Calculations on CdIn₂SiO₆ (R-3) with r2SCAN yield an elastic stiffness constant C13 of 75.20 GPa, an elastic stiffness constant C33 of 270.4 GPa, an elastic stiffness constant C44 of 59.00 GPa, a Voigt-Reuss-Hill Poisson ratio ν_VRH of 0.301, a polycrystalline longitudinal sound velocity of 6.312 km s⁻¹ and a transverse wave speed c_T in a polycrystalline solid of 3.369 km s⁻¹.